r²SCAN+rVV10 run on bare silicon (001) surface with a 2×1 reconstruction, band of the antisymmetric Si-C stretch of C bonded to four Si (mixed with the rock of SiH3 bonded to Si; rock of SiH2 bonded to C and Si; the lower in wavenumber of 2 such; one mode per cell) at the reacting site after the step Si2H6(g) → Si2H5* + H* (at the two atoms of one dimer (bare Si and bare C)), supercell cross-section 2.4 nm² (remark: the product may have lower forms) finished: ⟨d⟩ of the stretching bonds = 1.950 Å, Cartesian force constant of the bonded pair projected onto the bond axis = 7.8 eV/Å²